Computed values

At the WC level, RuCu2 in Immm shows a near-Fermi-level density of states (DOS, window half-width ≈ 0.2 eV) of 1.018 states/eV per atom, an average Fermi velocity of 3.691 10⁵ m/s, a Drude ħω_p (rms average over x, y and z) of 6.345 eV and a direction-averaged ρλ of 5.850 10⁻¹⁶ Ω m².
At the DFT-r2SCAN level, rhombohedral yttrium indium sulfide Y2InS in R-3m, No. 166 shows a near-Fermi-level density of states (DOS, window half-width ≈ 0.2 eV) of 0.453 states/eV per atom, a Drude ħω_p (rms average over x, y and z) of 3.733 eV, a Drude ħω_p (ab-plane component) of 3.956 eV, a Drude plasma frequency for light polarized along c of 3.241 eV, a direction-averaged ρλ of 19.97 10⁻¹⁶ Ω m² and an in-plane ρλ product of 18.45 10⁻¹⁶ Ω m².
At the WC level, tetragonal CaGeO in P4/nmm, No. 129 shows a near-Fermi-level density of states (DOS, window half-width ≈ 0.2 eV) of 0.213 states/eV per atom.
According to DFT (LDA), cubic intermetallic CaAu2In in Fm-3m, No. 225 has a near-Fermi-level density of states (DOS, window half-width ≈ 0.2 eV) of 0.383 states/eV per atom and an average Fermi velocity of 9.503 10⁵ m/s.
According to OFR2, rhombohedral zirconium aluminum nitride Zr2AlN in R-3m, No. 166 has a near-Fermi-level density of states (DOS, window half-width ≈ 0.2 eV) of 0.366 states/eV per atom and an average Fermi velocity of 4.698 10⁵ m/s.
According to SG4, hexagonal intermetallic BaMgAg in P-6m2, No. 187 has a near-Fermi-level density of states (DOS, window half-width ≈ 0.2 eV) of 0.677 states/eV per atom, an average Fermi velocity of 5.150 10⁵ m/s, a Drude ħω_p (rms average over x, y and z) of 4.225 eV, a Drude ħω_p (ab-plane component) of 4.626 eV, a Drude plasma frequency for light polarized along c of 3.279 eV and a direction-averaged ρλ of 17.02 10⁻¹⁶ Ω m².
At the rev-vdW-DF2 level, tetragonal ordered Ta1.5Nb0.5W in P4/mmm, No. 123 shows a near-Fermi-level density of states (DOS, window half-width ≈ 0.2 eV) of 0.949 states/eV per atom.
According to optB88-vdW, SrGaB2O6 in R-3 (-1% biaxial strain in the (0001) plane) has a near-Fermi-level density of states (DOS, window half-width ≈ 0.2 eV) of 0.688 states/eV per atom.
At the HSEsol level, tetragonal intermetallic Y5RuAl4 in P4/mmm, No. 123 (same cell size and shape as Sc5RuAl4) shows a near-Fermi-level density of states (DOS, window half-width ≈ 0.2 eV) of 0.221 states/eV per atom.
According to PBEsol+SOC, orthorhombic intermetallic Fe5Ga in Cmmm, No. 65 (under biaxial strain of -1.6% in the (001) plane) has a near-Fermi-level density of states (DOS, window half-width ≈ 0.2 eV) of 0.799 states/eV per atom, a largest single-site spin moment (m_max) of 2.404 μB and a magnitude of the largest atomic orbital magnetic moment of 0.063 μB.
At the DFT-r2SCAN level, Ta2Nb2AsP3 in Pmm2 shows a near-Fermi-level density of states (DOS, window half-width ≈ 0.2 eV) of 0.104 states/eV per atom.
According to DFT (LDA), SrCu2O3 in Cmmm has a near-Fermi-level density of states (DOS, window half-width ≈ 0.2 eV) of 0.310 states/eV per atom.
At the HISS+SOC level, hexagonal intermetallic AgZr3 in P-6m2, No. 187 shows a near-Fermi-level density of states (DOS, window half-width ≈ 0.2 eV) of 0.839 states/eV per atom and an average Fermi velocity of 3.551 10⁵ m/s.
At the DFT-r2SCAN level, MgHfAu2 in Fm-3m shows a near-Fermi-level density of states (DOS, window half-width ≈ 0.2 eV) of 0.466 states/eV per atom and an average Fermi velocity of 6.983 10⁵ m/s.
According to MS0, tetragonal intermetallic Ca4ZnIn in P4/mmm, No. 123 has a near-Fermi-level density of states (DOS, window half-width ≈ 0.2 eV) of 0.691 states/eV per atom.
At the r2SCAN-L level, cubic intermetallic HfAg2In in Fm-3m, No. 225 shows a near-Fermi-level density of states (DOS, window half-width ≈ 0.2 eV) of 0.363 states/eV per atom and an average Fermi velocity of 6.920 10⁵ m/s.
At the DFT-PBEsol level, hexagonal intermetallic MoRu2Ni in P-6m2, No. 187 shows a near-Fermi-level density of states (DOS, window half-width ≈ 0.2 eV) of 1.317 states/eV per atom, an average Fermi velocity of 3.079 10⁵ m/s, a Voigt–Reuss–Hill shear modulus of 120.5 GPa, an isotropic Young's modulus in the Voigt–Reuss–Hill (VRH) scheme of 316.8 GPa, an elastic stiffness constant C11 of 442.4 GPa and an elastic stiffness constant C12 of 210.4 GPa.
At the DFT-PBEsol level, CuInSn in F-43m shows a near-Fermi-level density of states (DOS, window half-width ≈ 0.2 eV) of 0.363 states/eV per atom, an average Fermi velocity of 11.74 10⁵ m/s, a Voigt–Reuss–Hill shear modulus of 25.44 GPa, an isotropic Young's modulus in the Voigt–Reuss–Hill (VRH) scheme of 68.42 GPa, an elastic stiffness constant C11 of 113.5 GPa and an elastic stiffness constant C12 of 53.30 GPa.
According to HSE12s, NbNiSi2 in P4/nmm has a near-Fermi-level density of states (DOS, window half-width ≈ 0.2 eV) of 0.201 states/eV per atom, a spin polarization near EF of -21.27 % and a largest single-site spin moment (m_max) of 0.706 μB.
According to DFT-HSE06, tetragonal intermetallic AgGaZn5 in P4/mmm, No. 123 (remark: doubtful) has a near-Fermi-level density of states (DOS, window half-width ≈ 0.2 eV) of 0.270 states/eV per atom.
According to DFT (LDA), trigonal S6Si2Ti in P-31m, No. 162 has a near-Fermi-level density of states (DOS, window half-width ≈ 0.2 eV) of 0.144 states/eV per atom.
At the DFT-HSE06 level, hexagonal intermetallic Ti3Co in P6_3/mmc, No. 194 (same cell size and shape as Ti3Ga) shows a near-Fermi-level density of states (DOS, window half-width ≈ 0.2 eV) of 1.030 states/eV per atom.
According to HISS, hexagonal titanium germanide TiGe in P6_3/mmc, No. 194 has a near-Fermi-level density of states (DOS, window half-width ≈ 0.2 eV) of 0.243 states/eV per atom and an average Fermi velocity of 5.001 10⁵ m/s.
At the HSE12s level, tetragonal intermetallic YV2Al4 in I4/mmm, No. 139 (same cell size and shape as YNb2Al4) shows a near-Fermi-level density of states (DOS, window half-width ≈ 0.2 eV) of 0.475 states/eV per atom.